{"compound": "Al1 Ga1 P2 Se8", "space_group": "#5", "method": "DFT-LDA", "calculated band gap [eV]": 0.86}